First-principles data

| Compound | Space group | Functional | ΔHf [eV per atom] |
|---|---|---|---|
| SrCaSc2P2O2 | Pm | N12 | -1.98 |
| WMoRh2 | Cmmm | PET-OMAD-S (machine-learned potential) | -0.17 |
| Au3TaS4 | P-43m | DFT (LDA) | -0.41 |
| TiTaNb2 | Pmmm | DFT-HSE06 | 0.07 |